At the MACE-MPA-0 (machine-learned potential) level, Cd3BaO4 [#221] shows a ΔEf of -1.35 eV atom⁻¹.

According to r2SCAN meta-GGA, Al3Mg [#65] (remark: doubtful: the k-mesh, or the interpolation on it, may be too coarse) has an electronic DOS in a window of about ±0.4 eV centered on the Fermi energy of 0.325 states/eV per atom.